We ran r2SCAN+rVV10 on Rb2PdP2 in Cmcm, no. 63 (element: Rb) and found that its frequency of the softest of the zone-centre optic and cell-doubling modes from r2SCAN with van der Waals interactions is 34 1/cm. We ran r2SCAN+rVV10 on Cs2ThI6 in Fm-3m, no. 225 (element: Cs) and found that its frequency of the softest of the zone-centre optic and cell-doubling modes from r2SCAN with van der Waals interactions is -12 1/cm. We ran r2SCAN+rVV10 on NaInTe in Cmcm and found that its frequency of the softest of the zone-centre optic and cell-doubling modes from r2SCAN with van der Waals interactions is 18 1/cm.